Simulation summary

r2SCAN+rVV10 gives a (010) slab of AuHg2Rh3Y2 (space group Cmmm) a surface energy γ of 1.67 J m-2.

r2SCAN+U predicts that a (110) slab of Bi3FeO6 (space group Cmc21) has a surface energy γ of 0.33 J m-2.

r2SCAN+rVV10 predicts that a (001) slab of Nb2Te4V (space group P21/m) has a surface energy γ of 0.60 J m-2.

r2SCAN+rVV10 predicts that a (121) slab of Br2CuS2Se4 (space group P-1) has a surface energy γ of 0.23 J m-2.

r²SCAN gives a (10-10) slab of Fe3Ge (space group P63/mmc) a surface energy γ of 1.79 J m-2.

r²SCAN gives a (511) slab of AgCsSn2 (space group Fd-3m) a surface energy γ of 0.34 J m-2.

r2SCAN+rVV10 predicts that the (103) surface of Cu2GeSb2S6 (space group I-42m) (remark: perhaps lowered by a distortion) has a surface energy γ of 0.48 J m-2.

r²SCAN predicts that a (031) slab of Ag4F4K3N4NaO12 (space group Pm) (remark: may be polar) has a surface energy γ of 0.29 J m-2.

r²SCAN gives the (01-15) surface of Li2RuNbO6 (space group R-3) a surface energy γ of 0.86 J m-2.

r2SCAN+rVV10 gives the (21-2) surface of C2SO4F4 (space group P21/c) a surface energy γ of 0.12 J m-2.

r2SCAN+D4 gives the (111) surface of Li2CdGe (space group F-43m) a surface energy γ of 0.71 J m-2.

r²SCAN gives a (101) slab of GaLiS2 (space group I-42d) a surface energy γ of 0.62 J m-2.

r²SCAN gives a (3-2-12) slab of Fe8Si (space group R-3) a surface energy γ of 2.59 J m-2.

r²SCAN predicts that the (110) surface of Lu2Ni9Al (space group Cmmm) has a surface energy γ of 2.06 J m-2.

r²SCAN gives a (11-1) slab of B10H8Mg (space group C2/c) (remark: may be polar) a surface energy γ of 0.52 J m-2.

r²SCAN predicts that a (001) slab of O6TcTi2 (space group C2/m) has a surface energy γ of 0.73 J m-2.